an optimally tuned hybrid with spin-orbit coupling predicts that tetragonal barium palladium sulfide (BaPdS2) [I4_1/amd] has a theoretical bandgap of 2.06 eV. HSE06+MBD-FI (on r2SCAN+D4's structures) gives chalcostibite copper antimony disulfide (scheme: MBD-FI, parts: layers) a HSE06+MBD-FI exfoliation energy of 48.6 meV/Å². r2SCAN+U predicts that triclinic Cu5PdGe5O14(CO4) [P1] has a shear modulus μ of 27 GPa and a modulus of elasticity in tension of 73 GPa. r²SCAN predicts that SnV2O6 [C2/m] has a theoretical smallest valence-to-conduction band separation at the same k-point of 0.85 eV.